First-principles data

compound & space group & case & functional & distance between the Ga-O neighbours that the load stretches most (at 0% compressive strain) [Å] & distance between the Ga-O neighbours that the load stretches most (at 0.8% compressive strain) [Å] & distance between the Ga-O neighbours that the load stretches most (at 2% compressive strain) [Å] & distance between the Ga-O neighbours that the load stretches most (at 4% compressive strain) [Å] & distance between the Ga-O neighbours that the load stretches most (at 6% compressive strain) [Å] & distance between the Ga-O neighbours that the load stretches most (at 8% compressive strain) [Å] \\
\hline
Ga2O3 & C2/m & β-gallia-type structure, axes b < c < a, β = 104°, in compression along [010], other stresses relaxed & r²SCAN & 2.016 & 2.025 & 2.037 & 2.056 & 2.078 & 2.104 \\